DFT results

r2SCAN+rVV10 predicts that the (10-10) surface of La5Bi3 in P63/mcm (ending in Bi over La) has an isotropic surface stress f (tensile positive) of 1.2 N/m. r2SCAN with HSE06 band edges predicts that a N-for-O substitution (NO) in HgCdO₂ in R-3m has a no. of unpaired electrons for defect charge +1 of 2, a no. of unpaired electrons for defect charge 0 of 1 and a no. of unpaired electrons for defect charge -1 of 0.00. DFT (r2SCAN) gives a disordered solid solution of Mg₀.₇₅Cd₀.₂₅SiAs₂ in I-42d an avg. NN spacing (Cd–As) of 2.65 Å and an avg. NN spacing (Mg–As) of 2.62 Å. hybrid DFT (HSE06) predicts that Mn(OH)Cl in Pnma has a calculated monolayer band gap of 4.68 eV. r2SCAN with HSE06 band edges predicts that the Al vacancy (VAl) in GaAl₇N₈ in Cm (site 4b at 0.33 0.25 0.17) (remark: further charges may be stable) has a no. of unpaired electrons for defect charge -2 of 1 and a no. of unpaired electrons for defect charge -3 of 0.00. DFT (r2SCAN) predicts that Ag₆SiF₁₂ (10-11) in R-3 (F-terminated, with Ag, F and Ag beneath) has an isotropic surface stress f (tensile positive) of -0.1 N/m. r2SCAN+U predicts that a neutral O vacancy in Fe2O3 in Ia-3 (O-rich) has a net magnetic moment change Δμ of 0.0 Bohr magnetons. r2SCAN+rVV10 gives CaAgBi (10-12) in P6₃mc (Ag-terminated, with Bi and 2 Ca beneath) an electron work function of 3.43 eV.